Formula & System & Functional & Remark & Peak photoabsorption cross section in the single-peaked O K-edge spectrum [Mb] \\
\hline
a-InGaZnO4 (low density, 5.24 g/cc) & O atom (of a hydroxyl; neighbours Ga at 1.84 Å (which has 4 O), Zn at 2.00 Å (4 O); H at 0.982 Å; 0.98 Å from the defect) at interstitial H (charge +1; as a hydroxyl; nearest metals Ga at 2.3 Å, Zn at 2.6 Å, Zn at 2.8 Å, Ga at 3.3 Å and In at 3.5 Å), smeared by 1 eV, energy axis anchored to the peak position measured for ZnO & r2SCAN with a full core hole & not checked against measurements; a learned potential made the glass & 1.45 \\